Relaxed structures from a DFT study of a Ga vacancy near the interface of SiO2 on GaN(1-100)

They can include metastable forms and reference structures, such as a clean host or a free molecule. Learned potentials proposed many of the starting structures, and made any amorphous part.

A periodic cell (Ga79H4N80O70Si35, charge +1), relaxed in r2SCAN:
268
Lattice="12.7344 0 0 0 10.3688 0 -0.7418 0.9081 25.2844" pbc="T T T"
N 10.816 4.625 0.159
Ga 10.559 2.757 0.31
N 1.498 4.916 0.461
Ga 12.496 5.731 0.522
N 7.731 4.64 0.624
Ga 10.879 7.939 0.639
Ga 1.512 8.091 0.584
N 10.802 9.88 0.644
N 4.592 4.888 0.657
Ga 7.708 8.046 0.662
N 1.435 10.065 0.715
Ga 4.581 8.105 0.785
N 4.59 10.066 0.803
Ga 7.675 2.727 0.917
Ga 4.598 2.949 0.865
N 7.665 10.016 0.858
Ga 1.396 3.076 1.122
Ga 9.342 5.345 1.514
N 12.568 7.42 1.505
Ga 3.017 5.562 1.615
N 9.337 7.288 1.56
Ga 12.482 10.164 1.577
Ga 9.292 0.204 1.737
N 9.4 2.142 1.663
N 3.014 2.262 1.736
Ga 6.197 5.455 1.658
N 6.171 7.394 1.669
N 2.962 7.477 1.682
Ga 2.998 0.315 1.768
Ga 6.132 0.277 1.844
N 6.117 2.217 1.841
N 12.564 3.724 2.394
N 12.624 4.564 3.299
N 9.376 4.729 3.343
N 3.047 4.786 3.394
Ga 12.567 7.89 3.449
N 12.534 9.881 3.42
Ga 9.466 2.768 3.517
N 6.202 4.793 3.468
Ga 9.38 7.929 3.457
Ga 2.976 8.025 3.538
Ga 6.187 7.994 3.533
N 9.364 9.872 3.493
N 2.996 9.958 3.524
Ga 3.014 2.809 3.606
Ga 6.202 2.84 3.632
N 6.169 9.934 3.595
Ga 10.943 5.293 4.328
N 10.987 7.254 4.346
Ga 10.961 0.233 4.409
Ga 1.381 0.287 4.407
N 1.494 2.146 4.434
N 7.812 2.16 4.415
Ga 1.489 5.332 4.373
Ga 4.607 5.42 4.407
Ga 7.81 5.385 4.383
N 1.391 7.287 4.396
N 7.797 7.329 4.395
N 4.576 7.363 4.42
Ga 4.571 0.232 4.488
Ga 7.799 0.208 4.456
N 10.898 2.089 4.451
N 4.626 2.178 4.477
Ga 10.98 2.74 6.198
Ga 1.383 2.756 6.198
N 1.403 4.734 6.196
N 7.802 4.736 6.205
N 10.977 4.72 6.171
N 4.594 4.755 6.226
Ga 10.987 7.939 6.227
N 1.39 9.904 6.213
N 10.975 9.878 6.218
Ga 4.587 2.795 6.302
Ga 7.82 2.774 6.263
Ga 1.396 7.963 6.259
Ga 4.578 7.983 6.28
Ga 7.793 7.97 6.255
N 4.576 9.928 6.282
N 7.788 9.919 6.262
Ga -0.185 5.362 7.14
Ga 2.988 5.382 7.149
Ga 6.204 5.381 7.145
Ga 9.395 5.36 7.144
N 9.394 7.312 7.138
N -0.188 2.129 7.163
N 9.384 2.142 7.203
N 2.991 2.153 7.174
N 6.209 2.155 7.165
N -0.172 7.313 7.191
N 2.984 7.334 7.193
N 6.185 7.332 7.155
Ga -0.184 10.547 7.157
Ga 2.966 10.573 7.168
Ga 6.185 10.57 7.17
Ga 9.399 10.561 7.157
Ga -0.199 2.779 8.978
Ga 2.987 2.789 8.982
Ga 6.199 2.794 8.998
Ga 9.371 2.783 9.027
N -0.193 4.74 8.98
N 2.983 4.75 8.973
N 6.197 4.748 8.977
N 9.383 4.736 8.983
Ga 6.171 7.973 9.004
Ga 9.399 7.967 8.978
N -0.181 9.912 8.989
N 2.98 9.923 8.992
N 6.173 9.921 8.983
N 9.378 9.919 8.984
Ga -0.155 7.967 9.052
Ga 2.981 7.982 9.058
N 7.792 7.314 9.85
N 1.394 2.132 9.87
N 4.598 2.142 9.872
N 10.961 2.152 9.948
Ga 1.394 5.408 9.905
Ga 4.587 5.398 9.873
Ga 7.795 5.361 9.92
Ga 10.958 5.363 9.942
N 10.978 7.317 9.939
Ga 1.402 10.537 9.937
Ga 4.575 10.552 9.908
Ga 7.767 10.579 9.876
Ga 10.969 10.563 9.906
N 7.768 2.164 9.958
N 4.578 7.348 9.973
N 1.425 7.353 10.072
Ga 1.399 2.829 11.643
Ga 7.794 7.992 11.638
Ga 4.573 2.806 11.667
N 1.383 4.793 11.716
N 4.583 4.764 11.675
N 4.552 9.92 11.728
N 7.745 9.936 11.674
N 10.969 9.912 11.72
Ga 7.737 2.791 11.813
Ga 10.965 2.805 11.783
N 7.801 4.733 11.773
N 10.929 4.754 11.795
Ga 4.596 7.987 11.843
Ga 10.977 7.964 11.76
N 1.407 9.896 11.761
Ga 1.435 7.977 12.009
N 2.971 2.19 12.532
N -0.14 2.113 12.628
N 9.36 2.106 12.647
Ga 6.17 5.341 12.643
N 6.27 7.295 12.608
N 9.341 7.375 12.638
Ga 9.348 10.541 12.596
N 6.113 2.102 12.72
Ga -0.193 5.335 12.742
Ga 3.006 5.38 12.652
Ga -0.184 10.514 12.688
Ga 6.157 10.507 12.665
Ga 2.982 10.577 12.723
Ga 9.352 5.395 12.778
N -0.221 7.289 12.894
N 3.12 7.339 13.107
H 9.383 2.39 13.629
Si 2.92 2.836 14.172
O 2.915 4.423 14.158
O 6.016 4.379 14.179
Si 9.24 8.129 14.248
O 6.115 9.503 14.192
O 9.194 9.725 14.192
H 2.907 10.239 14.199
Si 0.063 2.742 14.255
Si 5.781 2.806 14.316
O -0.175 4.323 14.258
Si 6.392 7.929 14.255
O -0.231 9.59 14.266
O 9.368 4.92 14.54
Si 12.166 8.044 14.493
O 1.532 2.289 14.809
O 4.301 2.325 14.828
Si 3.645 7.459 14.888
O 7.85 7.555 14.886
O 10.629 7.683 14.925
O 5.222 7.056 14.954
O 11.683 1.918 15.08
O 6.712 2.129 15.418
O 0.207 7.38 15.738
O 3.685 8.885 15.715
O 2.854 6.425 15.844
Si 9.301 4.675 16.122
Si 11.325 2.283 16.603
O 10.364 3.551 16.59
O 7.876 4.098 16.603
Si 7.173 2.688 16.854
O 9.555 5.93 17.107
O 10.65 1.004 17.316
O 8.052 1.429 17.311
Si 0.104 7.573 17.35
Si 3.9 9.122 17.318
O -0.064 2.668 17.395
Si 2.773 6.386 17.468
O 0.42 9.138 17.61
O 2.811 10.256 17.732
O 1.23 6.561 17.933
O 6.084 2.991 18.006
O 3.629 7.662 18
O 5.301 9.598 18.013
O 3.375 5.042 18.132
O 11.451 7.302 18.108
Si 9.309 1.097 18.207
Si 10.065 6.575 18.48
Si 1.447 9.935 18.546
Si 0.393 2.438 18.92
O 9.106 10.082 18.942
O 8.901 7.55 19.037
O 0.795 0.897 19.155
O 1.613 3.405 19.182
O 9.456 2.312 19.268
Si 3.023 4.083 19.392
Si 5.692 2.618 19.521
O 4.117 2.926 19.628
Si 5.642 9.898 19.591
O 1.847 8.941 19.746
O 6.046 1.077 19.804
O 10.363 5.585 19.759
Si 8.553 8.89 19.845
O 11.968 2.831 19.967
O 6.947 9.03 20.074
Si 10.504 2.434 20.484
O 4.32 9.668 20.521
O 6.463 3.463 20.688
O 2.899 4.936 20.758
Si 2.922 8.95 20.935
O 8.064 5.504 21.012
Si 9.647 5.16 21.14
O 10.579 1.001 21.201
O 5.352 5.793 21.235
O 9.456 8.955 21.227
O 3.318 7.455 21.316
O 9.93 3.598 21.443
Si 6.652 4.854 21.473
Si 3.774 5.965 21.601
O -0.611 9.212 21.743
Si 10.645 9.892 21.821
O 2.075 9.62 22.152
O 10.256 5.891 22.499
Si 0.587 9.6 22.797
O 6.802 4.754 23.102
O 3.423 5.72 23.188
O 0.16 11.131 23.269
O 10.438 10.166 23.416
O 8.164 11.04 23.784
Si 9.779 6.454 23.917
O 8.217 6.812 23.869
O 5.345 11.196 23.871
O 2.437 1.344 24.013
O 5.589 6.847 24.071
O 0.581 8.636 24.104
Si 6.89 5.935 24.189
Si 9.705 0.946 24.252
O 10.147 2.499 24.269
Si 4.01 6.633 24.378
O 10.672 7.716 24.447
H 6.97 8.787 24.434
Si 6.819 1.221 24.506
Si 0.881 1.525 24.479
Si 3.967 1.466 24.53
O 3.442 8.118 24.519
O 7.056 2.788 24.621
O 4.199 3.045 24.584
H 1.087 5.823 24.777
O 0.268 2.967 24.9

A periodic cell (Ga79H4N80O70Si35, charge +1), relaxed in r2SCAN:
268
Lattice="12.7344 0 0 0 10.3688 0 -0.7418 0.9081 25.2844" pbc="T T T"
N 10.778 4.533 0.299
Ga 10.797 2.57 0.391
Ga 1.536 2.705 0.473
N 1.479 4.66 0.51
N 4.588 4.811 0.599
N 1.448 9.986 0.62
N 7.711 4.589 0.66
Ga 1.403 7.949 0.684
Ga 7.744 7.983 0.719
N 10.921 9.783 0.702
Ga 4.623 2.851 0.75
Ga 10.977 7.778 0.819
Ga 4.562 8.039 0.817
N 4.638 9.985 0.847
Ga 7.74 2.664 0.876
N 7.71 9.945 0.925
N 12.527 2.38 1.282
Ga 12.458 4.484 1.327
Ga 12.54 0.393 1.502
Ga 9.337 5.317 1.504
Ga 2.957 5.452 1.529
N 3.007 2.212 1.639
Ga 6.174 5.413 1.624
Ga 9.368 0.163 1.725
Ga 2.998 0.265 1.686
N 9.406 2.104 1.681
N 9.327 7.266 1.678
N 2.933 7.396 1.707
N 6.16 7.353 1.704
Ga 6.164 0.255 1.84
N 6.133 2.194 1.796
N 12.537 7.127 1.981
N 12.509 5.705 2.802
Ga 2.937 2.892 3.44
N 2.951 4.843 3.386
N 9.387 4.791 3.383
N 12.536 10.097 3.386
Ga 9.433 2.845 3.453
N 6.162 4.815 3.472
Ga 6.162 8.012 3.532
Ga 9.333 8.01 3.498
Ga 2.961 8.073 3.519
N 2.972 10.016 3.504
N 9.357 9.952 3.542
Ga 6.163 2.874 3.561
Ga 12.531 8.172 3.588
N 6.156 9.967 3.623
Ga 1.374 5.599 4.244
Ga 10.944 5.59 4.247
Ga 1.365 0.323 4.394
Ga 10.961 0.288 4.413
N 4.546 2.242 4.428
N 7.795 2.223 4.421
Ga 7.782 5.44 4.37
Ga 4.548 5.467 4.372
N 4.544 7.413 4.434
N 7.76 7.385 4.438
Ga 4.545 0.287 4.456
Ga 7.779 0.265 4.457
N 1.504 2.209 4.469
N 10.834 2.171 4.509
N 1.388 7.512 4.482
N 10.931 7.502 4.468
N 1.341 4.882 6.098
N 10.972 4.874 6.103
Ga 1.351 2.925 6.207
Ga 4.552 2.89 6.25
Ga 7.781 2.876 6.249
Ga 10.956 2.917 6.228
N 4.556 4.841 6.213
N 7.773 4.827 6.212
N 1.367 10.041 6.242
Ga 1.386 8.097 6.314
Ga 4.55 8.063 6.275
Ga 7.76 8.054 6.272
Ga 10.945 8.084 6.305
N 4.543 10.018 6.276
N 7.769 10.009 6.282
N 10.96 10.024 6.259
N 6.168 2.242 7.142
N 2.957 2.261 7.147
Ga 2.945 5.489 7.106
Ga 6.168 5.472 7.133
Ga 9.373 5.474 7.123
Ga 12.522 5.501 7.119
Ga -0.203 0.312 7.185
Ga 2.95 0.304 7.173
Ga 6.154 0.282 7.163
Ga 9.369 0.298 7.173
N -0.21 2.272 7.163
N 9.359 2.257 7.19
N -0.194 7.444 7.232
N 2.966 7.436 7.223
N 6.149 7.423 7.171
N 9.356 7.421 7.183
N 2.945 4.85 8.944
Ga -0.224 2.897 8.993
Ga 2.958 2.896 8.975
Ga 6.17 2.888 8.981
Ga 9.349 2.89 9.032
N 6.171 4.839 8.971
N 9.366 4.837 8.97
N -0.22 4.852 8.963
Ga 6.143 8.061 9.015
Ga 9.366 8.066 9.011
N -0.202 10.024 9.011
N 2.956 10.022 9.001
N 6.146 10.013 8.985
N 9.356 10.023 9
Ga -0.178 8.074 9.086
Ga 2.961 8.074 9.079
N 1.372 2.228 9.863
N 4.569 2.232 9.855
N 7.74 2.257 9.944
N 10.936 2.251 9.948
Ga 1.366 5.508 9.903
Ga 4.557 5.487 9.862
Ga 7.773 5.452 9.92
Ga 10.934 5.465 9.947
N 7.76 7.404 9.869
Ga 4.554 10.641 9.913
Ga 7.739 10.669 9.884
Ga 10.946 10.659 9.931
N 4.554 7.435 9.989
N 10.952 7.418 9.964
Ga 1.382 10.633 9.956
N 1.403 7.45 10.094
Ga 1.375 2.913 11.646
Ga 4.556 2.888 11.664
N 4.56 4.843 11.663
N 1.357 4.873 11.71
Ga 7.771 8.074 11.659
N 4.532 9.999 11.732
N 7.723 10.02 11.681
N 10.947 9.996 11.742
Ga 7.714 2.877 11.814
Ga 10.943 2.893 11.791
N 7.787 4.817 11.777
N 10.908 4.839 11.796
Ga 10.955 8.045 11.792
N 1.388 9.975 11.78
Ga 4.574 8.062 11.86
Ga 1.411 8.051 12.039
N 2.954 2.263 12.519
N -0.16 2.186 12.617
N 9.335 2.191 12.647
Ga 6.148 5.417 12.644
Ga 2.982 5.455 12.644
N 6.247 7.371 12.619
Ga 9.324 10.626 12.612
N 6.091 2.179 12.715
N 9.316 7.458 12.661
Ga -0.206 10.585 12.718
Ga 6.138 10.585 12.678
Ga 2.967 10.659 12.722
Ga -0.216 5.406 12.757
Ga 9.338 5.476 12.806
N -0.245 7.357 12.918
N 3.097 7.403 13.116
H 9.356 2.476 13.63
O 2.888 4.492 14.144
Si 2.901 2.906 14.165
O 6.003 4.446 14.174
O 6.082 9.57 14.196
O 9.156 9.811 14.204
H 2.917 10.315 14.207
Si 0.038 2.793 14.255
Si 5.768 2.874 14.328
O -0.199 4.374 14.259
Si 6.366 7.997 14.271
Si 9.213 8.215 14.272
O -0.217 9.641 14.286
Si 12.149 8.102 14.532
O 9.431 5.016 14.568
O 1.516 2.341 14.786
O 4.281 2.397 14.82
Si 3.623 7.494 14.907
O 7.824 7.632 14.903
O 5.205 7.105 14.957
O 10.601 7.782 14.95
O 11.666 1.928 15.051
O 6.688 2.17 15.418
O 3.665 8.935 15.697
O 0.16 7.395 15.768
O 2.847 6.453 15.862
Si 9.341 4.699 16.145
O 7.88 4.148 16.539
Si 11.353 2.281 16.596
O 10.341 3.505 16.573
Si 7.272 2.696 16.829
O 8.254 1.475 17.142
O 9.649 5.873 17.205
O 0.003 2.739 17.278
Si 3.883 9.172 17.309
O 10.777 1.012 17.408
Si 0.089 7.593 17.391
Si 2.77 6.412 17.497
O 0.407 9.167 17.59
O 2.794 10.309 17.688
O 1.226 6.58 17.948
O 3.601 7.718 17.982
O 5.277 9.617 18.028
O 6.291 2.909 18.076
Si 9.358 1.036 18.194
O 3.408 5.094 18.178
O 11.466 7.314 18.203
Si 1.431 10 18.506
Si 10.113 6.522 18.603
Si 0.406 2.513 18.826
O 9.021 9.964 18.761
O 0.796 0.976 19.076
O 1.609 3.487 19.139
O 8.898 7.455 19.112
O 4.119 2.754 19.328
Si 3.094 3.992 19.338
O 9.403 2.146 19.374
Si 5.704 2.523 19.519
Si 5.61 9.814 19.632
O 1.803 9.036 19.726
O 11.92 2.901 19.787
Si 8.539 8.852 19.811
O 6.006 0.99 19.886
O 10.431 5.567 19.9
O 6.933 8.956 20.058
Si 10.585 2.332 20.47
O 4.299 9.491 20.561
O 6.334 3.407 20.735
O 3.183 4.584 20.832
O 3.279 7.142 20.793
Si 2.897 8.693 20.838
O 10.908 0.863 21.048
O 8.157 5.297 21.129
O 5.488 5.831 21.238
O 9.439 9.026 21.169
Si 9.759 5.053 21.29
O 10.074 3.473 21.493
Si 6.683 4.768 21.527
Si 3.881 5.851 21.497
O 12.062 8.843 21.779
Si 10.731 9.8 21.782
O 2.051 8.921 22.198
O 10.341 5.773 22.666
Si 0.57 9.124 22.819
O 3.461 5.815 23.077
O 0.331 10.718 23.112
O 6.72 4.662 23.161
O 10.538 10.182 23.336
O 8.268 6.649 23.91
O 8.217 10.846 23.868
O 5.453 10.992 23.905
O 2.676 11.075 23.851
Si 9.868 6.425 24.079
O 5.627 6.819 24.098
Si 1.142 1.138 24.223
O 10.075 2.377 24.24
O 0.925 2.714 24.207
Si 6.907 5.866 24.214
O 0.51 8.329 24.241
Si 4.038 6.616 24.341
Si 9.764 11.177 24.291
Si 6.891 1.085 24.547
Si 4.05 1.221 24.496
O 4.068 2.819 24.511
O 10.517 7.81 24.526
O 3.464 8.086 24.544
H 7.032 8.663 24.506
O 7.024 2.662 24.615
H 0.691 6.007 24.872

A periodic cell (Ga79H4N80O70Si35, charge +2, net moment 1 μB), relaxed in r2SCAN:
268
Lattice="12.7344 0 0 0 10.3688 0 -0.7418 0.9081 25.2844" pbc="T T T"
N 10.887 4.714 0.375
Ga 10.882 2.767 0.507
Ga 1.44 2.835 0.61
N 1.414 4.764 0.625
N 4.58 4.856 0.613
Ga 10.945 7.926 0.596
Ga 1.398 8.029 0.556
N 10.844 9.879 0.603
N 1.49 10.02 0.558
Ga 4.63 2.912 0.727
N 7.718 4.62 0.676
Ga 7.745 8.026 0.675
Ga 4.561 8.075 0.794
N 4.631 10.03 0.821
Ga 7.719 2.714 0.879
N 7.708 10 0.896
N 12.524 2.093 1.266
Ga 12.527 0.159 1.425
Ga 9.355 5.398 1.482
Ga 12.488 5.392 1.469
Ga 2.965 5.523 1.543
N 12.557 7.359 1.515
Ga 6.18 5.449 1.631
N 9.351 7.33 1.61
Ga 9.369 0.196 1.691
Ga 2.98 0.269 1.66
N 2.982 2.234 1.653
N 9.436 2.155 1.715
N 2.926 7.448 1.668
N 6.169 7.388 1.681
Ga 6.157 0.279 1.821
N 6.119 2.229 1.823
Ga 3.258 3.001 3.318
N 12.51 4.872 3.308
N 12.531 9.834 3.268
Ga 9.142 2.959 3.356
N 2.99 4.847 3.417
N 9.34 4.814 3.401
Ga 12.537 7.87 3.366
N 6.158 4.823 3.49
Ga 2.935 8.026 3.499
Ga 6.164 8.028 3.512
Ga 9.364 7.963 3.454
N 2.943 10.031 3.493
N 9.375 9.961 3.512
Ga 6.169 2.883 3.597
N 6.152 9.983 3.603
Ga 1.3 5.393 4.31
Ga 11.003 5.388 4.319
Ga 1.269 10.445 4.329
Ga 11.044 10.409 4.33
Ga 4.565 5.498 4.42
Ga 7.762 5.474 4.409
N 1.372 7.374 4.418
N 4.546 7.43 4.42
N 7.766 7.405 4.416
N 10.948 7.367 4.393
Ga 4.533 0.246 4.46
Ga 7.786 0.221 4.455
N 4.535 2.217 4.457
N 7.806 2.198 4.452
N 0.391 1.916 4.728
N 11.883 1.905 4.725
N 1.353 4.799 6.188
N 4.556 4.82 6.233
N 7.763 4.809 6.228
N 10.943 4.794 6.196
Ga 10.958 7.998 6.242
N 1.344 9.986 6.209
N 10.969 9.977 6.215
Ga 4.54 2.877 6.292
Ga 7.775 2.865 6.294
Ga 1.365 8.007 6.258
Ga 4.545 8.039 6.281
Ga 7.76 8.03 6.272
N 4.539 9.993 6.269
N 7.764 9.984 6.271
Ga 1.275 2.893 6.379
Ga 11.006 2.888 6.388
N 2.917 2.207 7.111
N 6.159 2.216 7.145
Ga 2.948 5.452 7.149
N 9.379 2.203 7.156
Ga 6.164 5.45 7.169
Ga 9.356 5.441 7.168
Ga 12.515 5.451 7.183
N -0.201 7.391 7.219
N 2.951 7.401 7.202
N 6.148 7.398 7.164
N 9.367 7.388 7.16
Ga -0.211 10.6 7.226
Ga 2.935 10.614 7.166
Ga 6.149 10.623 7.171
Ga 9.371 10.609 7.163
N 12.507 2.196 7.341
Ga 2.95 2.845 8.991
Ga 6.162 2.852 9.002
N -0.224 4.811 9.016
N 2.947 4.8 8.966
N 6.168 4.803 8.988
N 9.356 4.79 8.995
Ga 6.141 8.027 9.023
Ga 9.373 8.027 9.008
N -0.209 9.96 9.029
N 2.945 9.983 8.986
N 6.143 9.977 8.979
N 9.36 9.985 8.985
Ga 9.346 2.844 9.054
Ga -0.232 2.859 9.127
Ga -0.181 8.016 9.099
Ga 2.951 8.036 9.078
N 1.386 2.18 9.906
N 4.559 2.191 9.852
N 7.738 2.216 9.942
Ga 4.554 5.449 9.887
Ga 7.767 5.415 9.949
Ga 1.373 5.467 9.94
N 7.764 7.367 9.861
Ga 4.546 10.598 9.918
Ga 7.737 10.628 9.886
N 10.907 2.203 10.001
Ga 10.921 5.425 9.986
N 4.547 7.398 9.979
N 10.945 7.375 9.968
Ga 1.381 10.583 9.977
Ga 10.938 10.613 9.953
N 1.404 7.407 10.094
Ga 4.549 2.847 11.673
Ga 1.388 2.874 11.689
N 1.36 4.835 11.737
N 4.556 4.804 11.678
Ga 7.771 8.037 11.66
N 4.527 9.96 11.727
N 7.722 9.982 11.675
Ga 7.708 2.837 11.828
Ga 10.926 2.854 11.847
N 7.784 4.778 11.793
N 10.903 4.8 11.823
Ga 10.954 8.007 11.807
N 1.385 9.933 11.786
N 10.942 9.955 11.754
Ga 4.569 8.026 11.864
Ga 1.414 8.016 12.059
N 2.963 2.224 12.543
N -0.162 2.148 12.635
N 6.246 7.333 12.611
Ga 9.316 10.585 12.625
N 6.084 2.139 12.712
N 9.317 2.149 12.678
Ga 2.985 5.416 12.676
Ga 6.144 5.381 12.66
N 9.313 7.421 12.663
Ga -0.205 10.549 12.729
Ga 6.131 10.546 12.675
Ga 2.965 10.615 12.746
Ga -0.216 5.372 12.782
Ga 9.333 5.443 12.83
N -0.246 7.323 12.925
N 3.095 7.369 13.118
H 9.317 2.421 13.664
Si 2.908 2.862 14.192
O 2.896 4.449 14.172
O 5.998 4.405 14.18
O 6.086 9.531 14.189
O 9.145 9.77 14.212
H 2.903 10.269 14.218
Si 0.042 2.758 14.276
Si 5.768 2.833 14.332
O -0.184 4.34 14.276
Si 6.365 7.959 14.268
Si 9.208 8.175 14.28
O -0.225 9.61 14.293
Si 12.147 8.071 14.543
O 9.454 5.004 14.587
O 1.518 2.294 14.798
O 4.289 2.35 14.84
O 5.204 7.061 14.945
Si 3.629 7.474 14.914
O 7.82 7.586 14.901
O 10.599 7.746 14.953
O 11.647 1.913 15.06
O 6.709 2.134 15.401
O 3.693 8.915 15.692
O 0.163 7.367 15.774
O 2.844 6.444 15.87
Si 9.354 4.695 16.167
O 7.896 4.117 16.527
Si 11.369 2.285 16.608
O 10.38 3.529 16.609
Si 7.283 2.668 16.813
O 8.265 1.444 17.114
O 9.616 5.883 17.226
O 0.046 2.723 17.25
Si 3.898 9.174 17.299
O 10.795 1.023 17.431
Si 0.095 7.592 17.395
Si 2.783 6.421 17.507
O 0.395 9.175 17.566
O 2.796 10.306 17.659
O 1.242 6.598 17.964
O 3.63 7.72 17.983
O 5.294 9.64 18.004
O 6.294 2.893 18.052
Si 9.362 1.049 18.189
O 3.422 5.104 18.186
O 11.473 7.302 18.203
Si 1.429 10.004 18.476
Si 10.114 6.53 18.613
Si 0.426 2.518 18.807
O 9.039 9.991 18.791
O 0.81 0.981 19.073
O 1.621 3.493 19.146
O 8.926 7.48 19.152
O 9.378 2.208 19.325
O 4.129 2.765 19.335
Si 3.104 4.002 19.342
Si 5.715 2.533 19.504
Si 5.632 9.835 19.605
O 11.918 2.944 19.727
O 1.81 9.016 19.675
Si 8.55 8.879 19.835
O 6.032 1.006 19.882
O 10.428 5.565 19.905
O 6.939 8.968 20.053
Si 10.579 2.376 20.4
O 4.314 9.514 20.519
O 6.336 3.436 20.715
O 3.189 4.608 20.834
Si 2.907 8.745 20.802
O 10.907 0.894 20.93
O 3.251 7.184 20.855
O 8.156 5.314 21.158
O 5.486 5.872 21.222
O 9.421 9.08 21.212
Si 9.757 5.049 21.29
O 10.074 3.468 21.477
Si 6.669 4.795 21.511
Si 3.881 5.879 21.496
O 12.064 8.961 21.75
Si 10.722 9.891 21.754
O 2.083 9.111 22.141
O 10.347 5.743 22.677
Si 0.594 9.258 22.75
O 3.49 5.814 23.09
O 0.333 10.852 23.085
O 6.662 4.685 23.153
O 10.553 10.419 23.28
O 2.659 0.872 23.816
O 8.213 11.01 23.794
O 8.265 6.62 23.923
O 5.445 11.062 23.882
Si 9.875 6.473 24.041
O 5.635 6.861 24.142
O 0.551 8.399 24.123
Si 9.746 1.02 24.232
Si 1.124 1.272 24.21
Si 6.891 5.872 24.209
O 10.046 2.598 24.317
O 0.857 2.848 24.323
Si 4.041 6.654 24.333
O 10.432 7.933 24.314
Si 6.88 1.156 24.519
Si 4.047 1.293 24.475
O 4.103 2.892 24.512
O 3.463 8.123 24.521
H 7.056 8.747 24.454
O 7 2.733 24.634
H 0.687 6.032 24.948
